First-principles data

According to PET-MAD-S 1.6 (machine-learned potential), NaCd2InSe3S (Cm) has a formation energy per atom of -0.89 eV per atom.
At the TM level, LiNaGa<sub>2</sub>S<sub>4</sub> (I-4, tetragonal) shows a formation energy per atom of -1.04 eV per atom.